DFT results

formula	space group	case	functional	remark	result
Ba2CPNIBr	Cm	1 + 1 superlattice	DD-RSH-CAM	-	optical absorption threshold at 10 per micron 4.708 eV; optical reflectivity at a wavelength of 589 nm 10.08 %; n(589 nm) 1.930; optical extinction coefficient at a wavelength of 589 nm 0.000; n(193 nm) 2.045; optical extinction coefficient at a wavelength of 193 nm 0.817
CdHfPd2	Fm-3m	-	MS-B86bl	-	DOS near E_F (about ±0.4 eV) 0.552 states/eV per atom
YSn	Cmcm	-	optB88-vdW	-	theoretical electronic band gap 0.00 eV
CoIrNiPtCu6	Pm	1:1 superlattice	PBEsol+DMFT	-	largest long-lived d-shell local moment in the paramagnetic state 0.950 μ_B; largest instantaneous d-shell magnetic moment 1.650 μ_B; ratio of the quasiparticle effective mass to the band mass 1.861
SmCoSi	P4/nmm	-	PBEsol+SOC	-	theoretical electronic band gap 0.00 eV
Ta2WAl	P4/mmm	-	MS-B86bl	-	ΔE_f -0.11 eV/atom
1T-CrTe2	-	-	HSE06	-	theoretical electronic band gap 0.00 eV
IrSnSe	P21/c	-	PBEsol	-	ΔE_f -0.44 eV/atom
Mn2CoSn	F-43m	-	PBEsol	doubtful	cell volume per atom 13.0 Å3/atom
zircon-type TiSiO4	-	-	HSE06+BSE	-	binding energy of the lowest zero-momentum exciton 0.466 eV; energy of the first bright exciton 4.073 eV; refractive index at 589 nm including excitonic effects 2.377
Ta3Sb	Pm-3n	-	MS-B86bl	-	DOS near E_F (about ±0.4 eV) 0.531 states/eV per atom
MgZnC2N4	R-3m	2:2 superlattice	PBEsol	-	cell volume per atom 10.7 Å3/atom
Al2SbAs	P-6m2	3:3 superlattice	PET-OMAD-S (machine-learned potential)	-	incompressibility 70 GPa
Sc3CuPt	P2/m	1 + 1 superlattice	PET-MAD-S 1.6 (machine-learned potential)	-	ΔE_f -0.64 eV/atom
CaNi2GeSi	P4/nmm	-	MACE-MPA-0 (machine-learned potential)	-	ΔE_f -0.58 eV/atom
NbNiPt	Pmmn	2:2 superlattice	SevenNet-0 (machine-learned potential)	-	incompressibility 221 GPa
LaScPd2InGa	P2/c	2:2 superlattice	PET-OMAD-S (machine-learned potential)	-	G_Hill 17.67 GPa; E_Hill 49.51 GPa; ν (Hill average) 0.401; longitudinal acoustic velocity (polycrystalline average) 3.696 km s⁻¹; transverse sound velocity v_t of the polycrystalline aggregate 1.504 km s⁻¹; Debye temperature from elastic wave velocities 185.0 K
Cu2AlGaTe4	I-4	1 + 1 superlattice	LDA	doubtful: it includes the strain energy of another functional's geometry	ΔE_f -0.17 eV/atom
YNi	P63/mmc	-	RPA@r2SCAN	-	ΔE_f -0.31 eV/atom
MgCdTe2	P4/mmm	1:1 superlattice	LDA	-	cell volume per atom 25.8 Å3/atom
Ba2Ag4Zn2SiGe	Pmn21	2:2 superlattice	HSEsol	-	cell volume per atom 22.4 Å3/atom
Nb2S3	P21/m	-	PET-MAD-S 1.6 (machine-learned potential)	-	incompressibility 87 GPa
NaAgCd2In2S6	Pc	2:2 superlattice	PBEsol	-	theoretical electronic band gap 0.62 eV
TaNb2WGa2	P4mm	2:2 superlattice	PBEsol	-	cell volume per atom 16.4 Å3/atom
Cu3Al	Pmmn	-	PBEsol	-	cell volume per atom 11.9 Å3/atom
Ti2Fe2Ir2AlGa	P-4m2	1:1 superlattice	PET-OMat-S (machine-learned potential)	-	G_Hill 107.7 GPa; E_Hill 274.0 GPa; ν (Hill average) 0.272; longitudinal acoustic velocity (polycrystalline average) 5.685 km s⁻¹; transverse sound velocity v_t of the polycrystalline aggregate 3.183 km s⁻¹; Debye temperature from elastic wave velocities 443.6 K
Hf2Sn2S2Se5Te	P3m1	2 + 2 superlattice	HSE06+D3(BJ)	-	DOS near E_F (about ±0.4 eV) 0.081 states/eV per atom
Mn2SSe2	-	nanosheet	PBEsol+DMFT	-	theoretical electronic band gap 0.00 eV
B2AsP	P-4m2	3 + 3 superlattice	mBJ	-	directional harmonic mean hole mass ⟨1/m_h*⟩⁻¹ 0.305 m_e; median of the optical transition energies 6.496 eV
BaPt2Cu2Au	Cccm	-	SOGGA11	doubtful: it includes the strain energy of another functional's geometry	ΔE_f -0.32 eV/atom
wurtzite-derived Mg2PN3	-	-	r2SCAN	-	optical absorption threshold at 10 per micron 5.681 eV; optical reflectivity at a wavelength of 589 nm 11.51 %; n(589 nm) 2.027; optical extinction coefficient at a wavelength of 589 nm 0.000; n(193 nm) 2.694; optical extinction coefficient at a wavelength of 193 nm 0.497
MnSnNi6	P4/mmm	1:1 superlattice	PBEsol	-	cell volume per atom 11.6 Å3/atom